Simulation summary

formula, symmetry, functional, result
Y2Se3O12, "Pbcn, no. 60", HSE06 hybrid DFT, average volume per atom 18.3 A^3/atom
GaIrMgLi, "F-43m, no. 216", r2SCAN meta-GGA, shear elastic modulus 49 GPa; tensile modulus 128 GPa